Calculated properties

Within RPBE//r²SCAN+rVV10, the ligand transfer F* + CH3COCl → Cl* + CH3COF, which hands Cl to a top Al atom (originally bonded to 3 O and 3 F) on fluorinated α-Al2O3(0001), with 15.3 F per nm² (1.37 nm² cell) (remark: r2SCAN+rVV10 missed its lab check on barriers; a higher saddle may lie on the way; a surface atom is also pulled from its site; the product has a lower form; the products lie above the transition state; the saddle covers only part of the step) is found to have an overall barrier including desorption (largest rise from any state to a later one) of 2.04 eV.

bulk InSb (F-43m) in which 3.12% of the indium sites are occupied by beryllium (impurity density 4.5×10²⁰ cm⁻³) (periodically repeated neutral impurity, at the pure host's r2SCAN+rVV10 lattice constants, SOC not included) was studied in LAK on r²SCAN geometries (remark: not checked against measurements), where its VBM shift upon doping, with host-core alignment equals 0.033 eV, its Bloch character retained by the valence band edge equals 98 %, its percentage contribution of beryllium to the valence band maximum (VBM) equals 0.3 %, its ΔE_CBM (doped minus undoped, host cores aligned) equals 0.047 eV, its unfolded spectral weight of the conduction band minimum equals 100 % and its Be-projected weight of the conduction-band edge equals 1.0 %.

Within HSE06 ΔSCF on r²SCAN+rVV10 geometries, an F atom (in F5W; bonded to W; 2.8 Å above the adsorbate-free surface's top heavy atom) of the adsorbed product of the step WF6 → WF5* + F* on bare monoclinic HfO2(-111) (coverage 0.76 per nm²) (remark: not checked against measurements; the product may have lower forms) is found to have an EB(F 1s) − EB(F 1s, F bonded to W in WF6 gas) of -3.35 eV.

the reaction Ir(Me-amd)(CO)2* → Ir(Me-amd)(CO)* + CO* on Ir(111) precovered with 11.2 Al per nm² (1.61 nm² cell, Me-amd: N,N'-dimethylacetamidinate) was studied in harmonic transition-state theory on RPBE//rev-vdW-DF2 (remark: the surface itself rearranges; an adsorbed state may be short-lived; the barrier may be far too high, as the path may not begin at the reactant's lowest pose; the search may have missed a lower arrangement of the layer; may be too fast, as any rise to the separated fragments isn't counted), where its log10 of the forward rate coefficient in s⁻¹ at 200 °C equals -3.5, its log10 of the forward rate coefficient in s⁻¹ at 300 °C equals -0.4 and its log10 of the forward rate coefficient in s⁻¹ at 400 °C equals 1.7.